| Formula | Symmetry | System | Theory | Result |
|---|---|---|---|---|
| TiTaSi2C4 | P3m1 | - | rVV10 | mean density of states in a window of roughly ±0.2 eV centred on EF 0.298 states/eV per atom |
| In2ZnLa3 | P4/mmm | (001) biaxial strain, ε = +1.5% | r²SCAN+SOC | mean density of states in a window of roughly ±0.2 eV centred on EF 0.825 states/eV per atom; elastic strain energy 2.357 meV per atom; mean biaxial stress (tension positive) 0.821 GPa |